rVV10 run on In2Au2B (Immm) finished: density of states within about 0.2 eV of the Fermi energy = 0.307 states/eV per atom
TM run on ZrAuGa2 (P4/mmm) (remark: doubtful: the k-mesh, or the interpolation on it, may be too coarse) finished: density of states within about 0.2 eV of the Fermi energy = 0.357 states/eV per atom
optB88-vdW run on GaIrCu2 (P4/mmm) finished: density of states within about 0.2 eV of the Fermi energy = 0.265 states/eV per atom, average Fermi velocity = 6.528 10⁵ m/s
HISS run on ZrSi2CGe2 (Imm2), +1.5% (100) biaxial strain finished: density of states within about 0.2 eV of the Fermi energy = 0.284 states/eV per atom, mean in-plane normal stress in the tension-positive convention = 3.872 GPa
SCAN+rVV10 run on LiO (P42/mmc), on the lattice of AgO finished: density of states within about 0.2 eV of the Fermi energy = 1.270 states/eV per atom, average Fermi velocity = 2.235 10⁵ m/s
optB88-vdW run on SrCaPt2Ga (Imm2) finished: density of states within about 0.2 eV of the Fermi energy = 0.400 states/eV per atom
DFT-LDA run on SnHgCu2S2Te2 (Fmm2) finished: density of states within about 0.2 eV of the Fermi energy = 0.114 states/eV per atom
DFT (PBEsol) run on LaYPt2 (Amm2), -0.8% biaxial strain in the (001) plane finished: density of states within about 0.2 eV of the Fermi energy = 0.669 states/eV per atom, average Fermi velocity = 4.779 10⁵ m/s, total energy per atom referenced to zero strain = 1.365 meV/atom, mean in-plane normal stress in the tension-positive convention = -1.166 GPa
DFT (PBEsol) run on InTi2 (P63/mmc) finished: density of states within about 0.2 eV of the Fermi energy = 1.342 states/eV per atom, GH = 53.63 GPa, VRH Young's modulus = 139.4 GPa, elastic modulus C11 = 196.6 GPa, elastic modulus C12 = 113.4 GPa, elastic modulus C13 = 48.66 GPa
WC run on GaCa3O (Pm-3m) finished: density of states within about 0.2 eV of the Fermi energy = 0.734 states/eV per atom
DFT-LDA run on CuAu2 (Immm), in the unit cell of Au2Ag finished: density of states within about 0.2 eV of the Fermi energy = 0.298 states/eV per atom, average Fermi velocity = 10.53 10⁵ m/s
HSE06 hybrid DFT run on Mo3NbCN (Imm2) finished: density of states within about 0.2 eV of the Fermi energy = 0.298 states/eV per atom
r2SCAN+rVV10+SOC run on Zr2WV3 (R-3m), on the lattice of Zr2WMo3 finished: density of states within about 0.2 eV of the Fermi energy = 1.945 states/eV per atom
WC run on Sn8Mg (I4/mmm), in the unit cell of MgIn8 (remark: doubtful) finished: density of states within about 0.2 eV of the Fermi energy = 0.543 states/eV per atom
HISS run on NbTaZr2Ge2 (Immm) finished: density of states within about 0.2 eV of the Fermi energy = 0.322 states/eV per atom, GH = 85.44 GPa, VRH Young's modulus = 219.2 GPa, polycrystalline Poisson's ratio ν (Hill average) = 0.283, polycrystalline longitudinal elastic wave velocity vl = 5.586 km s⁻¹, vt (polycrystal) = 3.074 km s⁻¹
DFT (PBEsol) run on CdCaSe2 (P4/mmm), in the unit cell of CaMgSe2 finished: density of states within about 0.2 eV of the Fermi energy = 0.144 states/eV per atom, average Fermi velocity = 3.493 10⁵ m/s